hybrid DFT (HSE06) gives near-interfacial oxygen vacancy in the Al2O3/Al0.25Ga0.75N(0001) system (2.9 Å deep in a-Al2O3 on N-face Al0.25Ga0.75N (000-1), interface 2, 3 Al neighbours) (remark: one site in one model; a metastable level; this method missed its lab check) a Fermi level position above the Al0.25Ga0.75N VBM where the stable charge state changes between +1 and 0 of 1.57 eV, an energy from the +1/0 defect transition level up to the Al0.25Ga0.75N CBM of 2.14 eV, a defect level (+1/0) above E_V of a-Al2O3 of 2.37 eV and an E_C − E_t (+1/0, a-Al2O3) of 3.07 eV.

hybrid DFT (HSE06) predicts that an N vacancy near the Si3N4/polar-Al0.25Ga0.75N interfaces (1.8 Å deep in a-Si3N4 on N-face Al0.25Ga0.75N (000-1), interface 2, 3 Si neighbours) (remark: one site in one model; this method missed its lab check) has a Fermi level position above the Al0.25Ga0.75N VBM where the stable charge state changes between +3 and +2 of 1.24 eV, an energy from the +3/+2 defect transition level up to the Al0.25Ga0.75N CBM of 2.49 eV, a defect level (+3/+2) above E_V of a-Si3N4 of 0.67 eV, an E_C − E_t (+3/+2, a-Si3N4) of 3.77 eV, a Fermi level position above the Al0.25Ga0.75N VBM where the stable charge state changes between +2 and +1 of 1.92 eV and an energy from the +2/+1 defect transition level up to the Al0.25Ga0.75N CBM of 1.81 eV.

hybrid DFT (HSE06) predicts that a Ga dangling bond (backed by three N) with added H near the interface of SiO2 on the polar faces of Al0.25Ga0.75N (in Al0.25Ga0.75N, 0.5 Å from the metal-polar Al0.25Ga0.75N(0001)/SiO2 interface (no. 1)) (remark: one site in one model; a metastable level; a lower structure may be missing; the passivant doesn't stay bonded at the defect; the defect moves or rebonds away from this site; a nearby site is lower; a lower state of another sort isn't counted; this method missed its lab check) has a Fermi level position above the Al0.25Ga0.75N VBM where the stable charge state changes between +2 and +1 of 3.11 eV.